DFT results

InAs (F-43m) (in tension along [111], other stresses relaxed) was studied in r²SCAN, where its separation of the indium–arsenic neighbours most extended by the load at 12.5% applied tensile strain equals 2.889 Å, its separation of the indium–arsenic neighbours most extended by the load at 15% applied tensile strain equals 2.974 Å, its separation of the indium–arsenic neighbours most extended by the load at 16.4% applied tensile strain equals 3.031 Å, its separation of the indium–arsenic neighbours most extended by the load at 17.5% applied tensile strain equals 3.076 Å, its separation of the indium–arsenic neighbours most extended by the load at 18.8% applied tensile strain equals 3.141 Å and its separation of the indium–arsenic neighbours most extended by the load at 20% applied tensile strain equals 3.207 Å.